First-principles data

splitting of chemisorbed NH₂ into adsorbed NH and a hydrogen adatom on Si-terminated TaSi₂(10-12); harmonic transition-state theory on rev-vdW-DF2 (remark: this method missed its lab check on barriers; the surface itself rearranges); log10 of the forward rate constant in s⁻¹ (200 °C) 1.3; log10 of the forward rate constant in s⁻¹ (300 °C) 3.4; log10 of the forward rate constant in s⁻¹ (400 °C) 4.9; log10 of the backward rate constant in s⁻¹ (300 °C, per site at unit coverages) 0.1
Si(111), with one H on each top Si atom, etch step Cl(g) → Cl (on the site's own Si), with none of the surface's bonds parted (the first reaction of Cl• near the Si-Si back bond of (*Si)3SiCl), 1.15 nm² cell; HSE06-D3(BJ)//r2SCAN+rVV10 (remark: not checked against measurements; its electronic state is in doubt; without the halogen atom's spin-orbit coupling); reaction energy (from the separated reactants to the product) -0.97 eV
cubic scandia [Ia-3], La substitutional on Sc (La_Sc), at the 8a Wyckoff position with 6 O nearest neighbours, average distance 2.12 Å; HSE06; distance from the La atom to its nearest neighbour, O (charge +1) 2.33 Å; displacement of the La atom from the lattice site (charge +1) 0.07 Å; distance from the La atom to its nearest neighbour, O (charge 0) 2.34 Å; displacement of the La atom from the lattice site (charge 0) 0.01 Å
SiH2(NMe2)2 adsorbed on bare W(110), adsorbed as the whole molecule, 0.88 per square nanometre; vdW-DF2 (remark: the same calculation in r2SCAN+rVV10 missed its lab check); adsorption energy (negative if bound) -2.07 eV
antipolar orthorhombic (Pbca) HfO2, clamped to the polar phase's (001) plane at +1% biaxial strain, in its own lowest orientation; PBEsol (remark: not checked against measurements); shortest edge of the pseudocubic cell 4.955 Å; middle edge of the pseudocubic cell 5.068 Å; longest edge of the pseudocubic cell 5.281 Å
PtSi [Pnma], randomly placed Pt vacancies, 6.0 per 100 lattice sites, or 12% of the Pt sites; r2SCAN on PBEsol geometries (remark: the perfect host distorts too); density of states at the Fermi level 0.23 states/(eV atom)
gas-phase dissociative electron attachment e⁻ + SeMe(vinyl) → SeMe + C2H3⁻; ωB97M-V//ωB97X-D3(BJ) (remark: not checked against measurements); thermochemical threshold energy at 0 K 2.38 eV
hydroxylated α-cristobalite SiO₂(101) (single silanols, 4.9 OH/nm²), Hf atom (bonded to 4 O, and to O of the surface) of intact adsorbed Hf(OiPr)4, adsorbed at an areal density of 0.61/nm²; r2SCAN+rVV10 (remark: at best metastable, as a reacted form is lower); shortest bond length Hf-O 1.91 Å; longest bond length Hf-O 2.02 Å; bond length Hf-O (to the surface) 2.38 Å; height above the adsorbate-free surface's top heavy atom 2.2 Å
α-germanium selenide, Ta substitutional on Ge (Ta_Ge), Δμi = 0 for all elements, relative to the elemental phases; HSE06 (remark: a hybrid suits this metal reservoir poorly; not checked against measurements); formation energy with Fermi level in mid gap 0.94 eV; most stable charge with Fermi level in mid gap 0.00 e; formation energy with Fermi level at valence band top (charge +3) -0.30 eV; formation energy with Fermi level at valence band top (charge +2) -0.04 eV; formation energy with Fermi level at valence band top (charge +1) 0.34 eV; formation energy with Fermi level at valence band top (charge 0) 0.94 eV
dissociation of adsorbed CHCC into adsorbed CCC and H on Mo(111); optB88-vdW//rev-vdW-DF2 (remark: not checked against measurements); reaction energy (each species adsorbed separately) 0.56 eV
beta-silicon nitride, Si on the N site (Si_N), charge +2, spin 1/2, on the N site with 3 Si at a mean 1.73 Å, about C1 symmetry, nucleus: Si with 3 N at 1.70 to 1.72 Å and 1 Si at 2.22 Å, 2.22 Å from the atom with the most spin; HSE06; net spin on the atom (in its Voronoi cell) 0.033 electrons; net s spin on the atom (in its PAW sphere) 0.002 electrons; net p spin on the atom (in its PAW sphere) 0.011 electrons; net d spin on the atom (in its PAW sphere) 0.006 electrons
Cl on O's site in amorphous InGaZnO4 of low density (5.24 g/cm³); HSE06 (relaxed in HSE06) (remark: a learned potential made the glass; not checked against measurements); standard deviation over sites of the reaction energy of filling the O vacancy (from ½Cl2, charge 0 when empty and +1 when filled, Fermi level at the conduction band minimum) 0.49 eV; standard deviation over sites of the reaction energy of filling the O vacancy (from ½Cl2, charge +2 when empty and +1 when filled, Fermi level at the conduction band minimum) 0.52 eV
H2S adsorbed on bare InP(110), coverage 0.68 per nm², intact; r2SCAN+rVV10; shortest bond from adsorbate S to surface In 2.74 Å; largest change in S-H bond length on adsorption 0.030 Å
TiN(111):NH (one NH in each N site of the next layer to grow), reaction N-H* + MoO2Cl2 → N-MoO2Cl* + HCl, 10 Pa gas pressure, 0.93 nm² cell; transition-state theory on r2SCAN+rVV10 (remark: this method missed its lab check on sticking probabilities; crowded by its periodic images; the adsorbed molecule is an ion); Arrhenius activation energy of the reaction from the adsorbed state (250 °C) 1.17 eV; log10 of the prefactor of the reaction from the adsorbed state in s⁻¹ (250 °C) 11.4; log10 of the rate constant of the reaction from the adsorbed state in s⁻¹ (250 °C) 0.1
a free-standing (100) film of 5 cation layers cut from monoclinic (P21/c) ZrO2, bare; HSE06 on r2SCAN+rVV10 geometries (remark: not checked against measurements); surface energy (mean of both faces) 1.85 J/m²; energy relative to the bulk monoclinic (P21/c) phase 639.3 meV per cation; magnitude of the difference between its faces' vacuum levels 0.30 eV
reaction Ru(EtCp)2(g) + 14 (CH3)2NNH2(g) → Ru(s) + 14 CH3NCH2(g) + 14 HCN(g) + 23 H2(g); rev-vdW-DF2 (remark: this method missed its lab check, putting depositions too far uphill); electronic reaction energy 26.84 eV; reaction free energy with each gas at 1 bar (200 °C) -5.07 eV; reaction free energy with each gas at 1 bar (300 °C) -10.31 eV; reaction free energy with each gas at 1 bar (400 °C) -15.62 eV
polar orthorhombic (Pca21) HfO2 with Al on 6.25% of the cation sites, Sc on 6.25% of the cation sites and compensating vacancies on 3.12% of the O sites, stress-free, one quasi-random Hf28Al2Sc2O62 cell; LDA (remark: the polar phase is strongly distorted); mean static permittivity (at fixed strain) 26.9; static permittivity along the long axis a (at fixed strain) 19.8; static permittivity along b (at fixed strain) 26.0; static permittivity along the polar axis c (at fixed strain) 34.9
wurtzite AlN in which Mg replaces 4.17% of the cations and O replaces 4.17% of the anions, cell and ions relaxed to zero stress, single Al₄₆Mg₂N₄₆O₂ SQS cell; PBEsol (remark: not checked against measurements); lattice constant a 3.122 Å; lattice constant c 4.986 Å
amorphous oxide with a metal composition of In:Ga:Zn = 4:1:1, In atom (bonded to 5 O; to 4 O without the defect; 3.97 Å from the defect) at an O vacancy (charge +2; the missing O was bonded to 2 In and 2 Ga; nearest metals Ga at 2.2 Å, In at 2.3 Å, In at 2.5 Å, Ga at 2.8 Å and Zn at 3.3 Å); HSE06 on r2SCAN geometries (remark: such values missed their lab check, which had only other elements; a learned potential made the glass; includes a lasting rearrangement of the glass); quadrupole coupling C_Q of ¹¹⁵In -394 MHz
an isolated pair of neutral S and Ge atoms, lowest electronic state found, spin-unrestricted; scalar-relativistic Hartree-Fock (remark: unlike r2SCAN's); net number of unpaired spins (0.3 Å apart) 2
SnO2 (P42/mnm) with Ta on 4.17% of the Sn sites (1.1×10²¹ cm⁻³), periodic array of neutral dopants, at the undoped r2SCAN lattice, no spin-orbit coupling; HSE06 on r2SCAN geometries (remark: this method missed its lab check); optical effective mass of the electrons 0.392 m_e; unscreened plasma energy 2.01 eV
adsorbed nickel cluster of 2 atoms on single-layer MoSe₂, no reaction with the surface; rev-vdW-DF2 (remark: the same calculation in r2SCAN+rVV10 missed its lab check; rests on an intact structure that is metastable against reacting with the surface); energy of the heaped or upright form less the flat-lying form 1.16 eV
amorphous oxide with a metal composition of In:Ga:Zn = 10:1:1, O atom (bonded to 2 In and 1 Zn; 2.89 Å from the defect) at an O vacancy (charge 0; the missing O was bonded to 3 In; nearest metals In at 1.5 Å, In at 1.9 Å, In at 2.6 Å, In at 3.0 Å and In at 3.5 Å); HSE06 on r2SCAN geometries (remark: such values missed their lab check; a learned potential made the glass); quadrupole coupling C_Q of ¹⁷O 5.76 MHz
the gas-phase reaction HfCpCl3 + Si(OH)(NH2)3 → Hf(OSi(NH2)3)CpCl2 + HCl, second reactant: a molecular model of a silanol on nitride; surface modeled: silicon nitride; ωB97M-V//ωB97X-D3(BJ) (remark: another of the model's groups binds in the highest saddle, which may lie too low); Eckart tunneling factor at the highest transition state (100 °C) 1; Eckart tunneling factor at the highest transition state (200 °C) 1; Eckart tunneling factor at the highest transition state (300 °C) 1; Eckart tunneling factor at the highest transition state (400 °C) 1